Computed values

Formula  Space group  Case  lab value  Theory  Compression modulus [GPa]
AgHgBr<sub>3</sub>  Cc  -  -  r2SCAN+rVV10  19
ReNi  P-6m2  -  -  GGA-PBE  288
CrNiAs  P-62m  -  -  r²SCAN  138
Mg2Ga  P-62c  -  -  GGA-PBE  45
Bi<sub>3</sub>Fe<sub>5</sub>O<sub>12</sub> garnet  -  -  -  r2SCAN+U  135
MnO<sub>2</sub>  Pa-3  -  MnO2 (pyrolusite, P42/mnm): bulk modulus 260 GPa (isothermal)  r2SCAN+U  260
LuPdAs  P-62m  -  -  r²SCAN  119
KLaTe<sub>4</sub>  P4/nbm  -  -  r2SCAN+rVV10  28
monoclinic TiO  -  -  -  r2SCAN+U  179
BaZnSn  P6<sub>3</sub>/mmc  -  -  r²SCAN  40
Cs<sub>2</sub>BaCdF<sub>6</sub>  Fm-3m  spin-restricted  -  r²SCAN  48
Pa<sub>3</sub>HfS<sub>4</sub>  Pm-3m  -  -  r²SCAN  148